Computed values

A C atom (in C6H19HfN4; bonded to 2 H, N and C; one of 2 alike) of the adsorbed product of the step N-Hf(NEtMe)3* + N2H4 → N-Hf(NEtMe)2(NHNH2)* + HNEtMe (earlier: Hf(NEtMe)4 binds at N-H and loses NEtMe as HNEtMe) on β-Si3N4(0001) with 6.0 NH2 and 6.0 NH per nm² (coverage 0.67 per nm²) was studied in r²SCAN+rVV10 (remark: the product may have lower forms), where its d(C–H) equals 1.10 Å, its d(C–N) equals 1.45 Å, its bond distance R(C–C) equals 1.53 Å and its height h above the top non-H atom of the adsorbate-free slab equals 2.8 Å.
Within r²SCAN+rVV10, a C atom (bonded to 3 H and Si; one of 3 alike) of intact adsorbed SiMe3Cl on clean m-HfO₂(-111) (adsorbed at an areal density of 0.76/nm²) (remark: at best metastable, as a reacted form is lower) is found to have a d(C–H) of 1.09 Å, a d(C–Si) of 1.86 Å and a height h above the top non-H atom of the adsorbate-free slab of 4.2 Å.
A C atom (in C5H5Mg; bonded to H, 2 C and Mg; one of 5 alike) of the adsorbed product of the step Si-H* + MgCp2 → Si-Mg(C5H5)* + CpH on H–Si(100)(2×1) with one Si–H bond per dimer atom (adsorbed at an areal density of 0.85/nm²) was studied in r²SCAN+rVV10 (remark: the product may have lower forms), where its d(C–H) equals 1.08 Å, its bond distance R(C–C) equals 1.42 Å, its d(C–Mg) equals 2.30 Å and its height h above the top non-H atom of the adsorbate-free slab equals 4.0 Å.
Within r²SCAN+rVV10, a C atom (bonded to 3 H and C; 1.8 Å above the adsorbate-free surface's top heavy atom) of intact adsorbed Hf(MeCp)2Me(OMe) on dried amorphous SiO2, with strained, exposed Si and 1.4 free OH per nm² (coverage 0.69 per nm²) (remark: one small patch, and a learned potential made the glass; the surface is metastable, as it has a lower form) is found to have a d(C–H) of 1.09 Å and a bond distance R(C–C) of 1.49 Å.